transition-state theory on r2SCAN+rVV10 gives the reaction O-H* + MoO2Cl2 → O-MoO2Cl* + HCl at a full inhibitor layer of HCOOH (bound by HCOOH + OH* → CHO2* + H2O; 4.1 per nm²), less one molecule per cell, on a-SiO2 (4.1 OH/nm²) (surface cell area 1.45 nm², p = 10 Pa) (remark: not checked against measurements; one patch of a glass that a learned potential made; the slab has a lower form; with estimated vibrations) a Arrhenius activation energy of the reaction from the adsorbed state (400 °C) of 1.22 eV, a log10 of the prefactor of the reaction from the adsorbed state in s⁻¹ (400 °C) of 13.2, a log10 of the rate constant of the reaction from the adsorbed state in s⁻¹ (400 °C) of 4.1, a log10 of the reverse rate constant in s⁻¹ (400 °C) of 9.7, a Arrhenius activation energy of desorption of the gaseous product (400 °C) of 0.42 eV and a log10 of the prefactor of desorption of the gaseous product in s⁻¹ (400 °C) of 15.7.

transition-state theory on HSE06-D3(BJ)//r2SCAN+rVV10 predicts that the reaction [C2H3O2]* + Ru(cymene)(chd) → [C2H3O2]Ru(cymene)* + chd (Ru(cymene)(chd) = (1,3-cyclohexadiene)(p-cymene)ruthenium) at a full inhibitor layer of acetic acid (bound by AcOH + NH2* → C2H3O2* + NH3; 4.3 per nm²) on amorphous Si3N4 with surface densities of 4.3 NH2 and 4.3 NH per nm² (surface cell area 1.16 nm², p = 10 Pa) (remark: not checked against measurements; from a constrained structure, not a true saddle; its edge-sharing tetrahedra may be unusually reactive; one patch of a glass that a learned potential made; the slab has a lower form; the true top may be higher; with estimated vibrations) has a Arrhenius activation energy of the reaction from the adsorbed state (250 °C) of 3.60 eV, a log10 of the rate constant of the reaction from the adsorbed state in s⁻¹ (250 °C) of -20.4 and a log10 of the reaction probability per collision (250 °C) of -31.0.

transition-state theory on r2SCAN+rVV10 predicts that the reaction O-H* + Ru(cymene)(chd) → O-Ru(chd)(cymene·H)* (Ru(cymene)(chd) = (1,3-cyclohexadiene)(p-cymene)ruthenium) on amorphous WO3 with 4.1 OH per nm² (a model of tungsten's native oxide) (1.46 nm² cell, gas at 10 Pa) (remark: this method missed its lab check on sticking probabilities; a lower path may exist; an electron probably moves on adsorption; one patch of a glass that a learned potential made; the adsorbed molecule is an ion) has a Arrhenius activation energy of the reaction from the adsorbed state (250 °C) of 1.86 eV, a log10 of the prefactor of the reaction from the adsorbed state in s⁻¹ (250 °C) of 13.5, a log10 of the rate constant of the reaction from the adsorbed state in s⁻¹ (250 °C) of -4.4 and a log10 of the forward rate per site in s⁻¹, ignoring the reverse reaction (250 °C) of -8.0.

transition-state theory on rev-vdW-DF2//r2SCAN+rVV10 gives the reaction Ru(EtCp)2 → C14H17Ru* + H* (by C-H scission, on the surface's metal atoms; Ru(EtCp)2 = bis(ethylcyclopentadienyl)ruthenium) at a full inhibitor layer of 1,2,4-triazole (bound by triazole → C2H2N3* + ½ H2; 5.6 per nm²) on clean (100) surface of TiN (surface cell area 1.78 nm², p = 10 Pa) (remark: not checked against measurements; from a constrained structure, not a true saddle; with estimated vibrations) a Arrhenius activation energy of the reaction from the adsorbed state (250 °C) of 3.62 eV, a log10 of the rate constant of the reaction from the adsorbed state in s⁻¹ (250 °C) of -21.4 and a log10 of the reaction probability per collision (250 °C) of -31.7.

transition-state theory on optB88-vdW//r2SCAN+rVV10 predicts that the reaction [C5H6O2]H* + Hf(NMe2)4 → [C5H6O2]Hf(NMe2)3* + HNMe2 (Hf(NMe2)4 = tetrakis(dimethylamido)hafnium) at a full inhibitor layer of acetylacetone (enol) (bound by Hacac → C5H7O2* + ½ H2; 2.5 per nm²), less one molecule per cell, on clean Ru(0001) (surface cell area 1.57 nm², p = 10 Pa) (remark: not checked against measurements; a higher saddle may lie on the way; an unconfirmed saddle; with estimated vibrations) has a Arrhenius activation energy of the reaction from the adsorbed state (250 °C) of 0.05 eV, a log10 of the rate constant of the reaction from the adsorbed state in s⁻¹ (250 °C) of 8.2, a log10 of the reverse rate constant in s⁻¹ (250 °C) of 3.5 and a log10 of the reaction probability per collision (250 °C) of -1.4.

transition-state theory on r2SCAN+rVV10 predicts that the reaction SiH3(NSi2H6) → SiH2(NSi2H6)* + H* on clean Cu(111) (surface cell area 0.88 nm², p = 10 Pa) (remark: this method missed its lab check on sticking probabilities) has a Arrhenius activation energy of the reaction from the adsorbed state (250 °C) of 0.00 eV, a log10 of the prefactor of the reaction from the adsorbed state in s⁻¹ (250 °C) of 13.0, a log10 of the rate constant of the reaction from the adsorbed state in s⁻¹ (250 °C) of 13.0, a log10 of the reverse rate constant in s⁻¹ (250 °C) of 8.1 and a log10 of the reaction probability per collision (250 °C) of 0.0.

transition-state theory on optB88-vdW//r2SCAN+rVV10 gives the reaction W(CO)6 → W(CO)5* + CO at a full inhibitor layer of (dimethylamino)trimethylsilane (bound by SiMe3(NMe2) + H* → SiC3H9* + C2H7N; 2.7 per nm²) on a-Al2O3 (7.2 OH/nm²) (surface cell area 1.11 nm², p = 10 Pa) (remark: not checked against measurements; one patch of a glass that a learned potential made; the slab has a lower form; with estimated vibrations) a Arrhenius activation energy of the reaction from the adsorbed state (250 °C) of 2.96 eV, a log10 of the rate constant of the reaction from the adsorbed state in s⁻¹ (250 °C) of -16.3, a log10 of the reverse rate constant in s⁻¹ (250 °C) of 10.3 and a log10 of the reaction probability per collision (250 °C) of -25.9.

transition-state theory on r2SCAN+rVV10 gives the reaction MoO2Cl2 → MoOCl2* + O* at a full inhibitor layer of methanesulfonic acid (bound by MeSO3H → CH3SO3* + ½ H2; 5.9 per nm²) on clean Mo(110) (surface cell area 1.54 nm², p = 10 Pa) (remark: not checked against measurements; an inhibitor lifts off the surface, over an unknown barrier; from a constrained structure, not a true saddle; includes a rearrangement of the surface; the inhibitors move aside, over an unknown barrier; the top may be a constrained point on the way into the layer; with estimated vibrations) a Arrhenius activation energy of the reaction from the adsorbed state (400 °C) of 1.34 eV, a log10 of the prefactor of the reaction from the adsorbed state in s⁻¹ (400 °C) of 13.6, a log10 of the rate constant of the reaction from the adsorbed state in s⁻¹ (400 °C) of 3.5, a log10 of the reverse rate constant in s⁻¹ (400 °C) of 2.8 and a log10 of the forward rate per site in s⁻¹, ignoring the reverse reaction (400 °C) of -4.1.

transition-state theory on r2SCAN+rVV10 predicts that the reaction Hf(OtBu)4 → C16H35HfO4* + H* (by C-H scission; Hf(OtBu)4 = tetrakis(tert-butoxo)hafnium) at a full inhibitor layer of bis(dimethylamino)dimethylsilane (bound by SiMe2(NMe2)2 → SiC4H12N* + C2H6N*; 1.3 per nm²), less one molecule per cell, on clean W(110) (surface cell area 1.48 nm², p = 10 Pa) (remark: not checked against measurements; crowded by its periodic images; with estimated vibrations) has a Arrhenius activation energy of the reaction from the adsorbed state (250 °C) of 0.58 eV, a log10 of the prefactor of the reaction from the adsorbed state in s⁻¹ (250 °C) of 13.1 and a log10 of the rate constant of the reaction from the adsorbed state in s⁻¹ (250 °C) of 7.5.

transition-state theory on r2SCAN+rVV10 gives the reaction O-H* + MoCl5 → O-MoCl4* + HCl at a full inhibitor layer of (dimethylamino)trimethylsilane (bound by SiMe3(NMe2) + H* → SiC3H9* + C2H7N; 2.8 per nm²) on Cu2O(100) with 5.6×10¹⁴ cm⁻² bridging OH (copper native oxide model) (surface cell area 1.43 nm², p = 10 Pa) (remark: not checked against measurements; an unconfirmed saddle; its electronic state is in doubt; the adsorbed precursor is ionized, so this holds only at about one per cell; with estimated vibrations) a Arrhenius activation energy of the reaction from the adsorbed state (400 °C) of 1.92 eV, a log10 of the prefactor of the reaction from the adsorbed state in s⁻¹ (400 °C) of 12.7 and a log10 of the rate constant of the reaction from the adsorbed state in s⁻¹ (400 °C) of -1.7.

transition-state theory on r2SCAN+rVV10 predicts that the reaction MoO2Cl* + H2 → MoHO2* + HCl on amorphous TiO2 surface of 4.1 OH/nm² carrying the O-MoO2Cl* product of the MoO2Cl2 step O-H* + MoO2Cl2 → O-MoO2Cl* + HCl (surface cell area 1.46 nm², p = 10 Pa) (remark: not checked against measurements; one patch of a glass that a learned potential made; the precursor's own reaction is doubtful) has a Arrhenius activation energy of the reaction from the adsorbed state (250 °C) of 1.21 eV, a log10 of the prefactor of the reaction from the adsorbed state in s⁻¹ (250 °C) of 9.2, a log10 of the rate constant of the reaction from the adsorbed state in s⁻¹ (250 °C) of -2.5, a log10 of the reverse rate constant in s⁻¹ (250 °C) of 7.8, a Arrhenius activation energy of desorption of the gaseous product (250 °C) of 0.37 eV and a log10 of the prefactor of desorption of the gaseous product in s⁻¹ (250 °C) of 15.0.

transition-state theory on HSE06-D3(BJ)//r2SCAN+rVV10 predicts that the reaction O-H* + MoCl5 → O-MoCl4* + HCl on a-HfO2 (6.7 OH/nm²) (surface cell area 1.19 nm², p = 10 Pa) (remark: r2SCAN+rVV10 missed its lab check on sticking probabilities; includes a rearrangement of the surface; one patch of a glass that a learned potential made; the saddle may be that of another motion; with estimated vibrations) has a Arrhenius activation energy of the reaction from the adsorbed state (250 °C) of 0.68 eV and a log10 of the rate constant of the reaction from the adsorbed state in s⁻¹ (250 °C) of 5.4.

transition-state theory on r2SCAN+rVV10 predicts that the reaction Ru(tmm)(CO)3 → Ru(tmm)(CO)2* + CO (Ru(tmm)(CO)3 = tricarbonyl(trimethylenemethane)ruthenium) on 4H-SiC(0001) slab with every top-layer silicon atom terminated by one OH group (surface cell area 0.98 nm², p = 10 Pa) (remark: this method missed its lab check on sticking probabilities; a higher saddle may lie on the way; on the hexagonally stacked one of this polytype's two terraces) has a Arrhenius activation energy of the reaction from the adsorbed state (250 °C) of 1.85 eV, a log10 of the prefactor of the reaction from the adsorbed state in s⁻¹ (250 °C) of 13.2, a log10 of the rate constant of the reaction from the adsorbed state in s⁻¹ (250 °C) of -4.6 and a log10 of the reaction probability per collision (250 °C) of -17.8.

transition-state theory on optB88-vdW//r2SCAN+rVV10 gives the reaction O-H* + Hf(NMe2)4 → O-Hf(NMe2)3* + HNMe2 (Hf(NMe2)4 = tetrakis(dimethylamido)hafnium) at a full inhibitor layer of (dimethylamino)trimethylsilane (bound by SiMe3(NMe2) + H* → SiC3H9* + C2H7N; 3.0 per nm²) on hydroxylated monoclinic ZrO2 (-111) surface with a bridging OH density of 4.5 nm⁻² (surface cell area 1.33 nm², p = 10 Pa) (remark: not checked against measurements; from a constrained structure, not a true saddle; with estimated vibrations) a Arrhenius activation energy of the reaction from the adsorbed state (250 °C) of 3.99 eV, a log10 of the rate constant of the reaction from the adsorbed state in s⁻¹ (250 °C) of -31.4 and a log10 of the reaction probability per collision (250 °C) of -42.8.

transition-state theory on HSE06-D3(BJ)//r2SCAN+rVV10 gives the reaction N-H* + RuCp2 → N-Ru(C5H5)* + CpH (RuCp2 = bis(cyclopentadienyl)ruthenium) on AlN(0001) with every outermost Al atom capped, 75% by NH2 and 25% by NH3 (surface cell area 1.00 nm², p = 10 Pa) (remark: r2SCAN+rVV10 missed its lab check on sticking probabilities; the polar slab has an unscreened field) a Arrhenius activation energy of the reaction from the adsorbed state (250 °C) of 3.66 eV, a log10 of the rate constant of the reaction from the adsorbed state in s⁻¹ (250 °C) of -22.4, a log10 of the reverse rate constant in s⁻¹ (250 °C) of 12.6 and a log10 of the reaction probability per collision (250 °C) of -34.0.